Calculated properties

| compound | space group | case | method | remark | energy per atom referenced to the C222 atomic arrangement [meV atom⁻¹] |
|---|---|---|---|---|---|
| orthorhombic AlGa2P3 | C2221, orthorhombic | - | DFT (PBE) | - | 0.000 |
| monoclinic Ge3O8Zr | P2/c, monoclinic | ordering with P2/c symmetry, 25% of pairs unlike | DFT (PBE) | doubtful: it includes the strain energy of another functional's geometry | -17.45 |
| orthorhombic AsIn3P2 | C2221, orthorhombic | - | MS2 | doubtful: it includes the strain energy of another functional's geometry | -1.147 |
| orthorhombic ordered CdSe0.5Te0.5 | C222, orthorhombic | ordered variant in P-4m2 | PBE+D3 | - | 5.734 |